Calculated properties

1. InTlF$_6$ (R$\bar{3}$), on the lattice of BiTlF6: HSE06 hybrid DFT electron effective mass m* 0.49 m0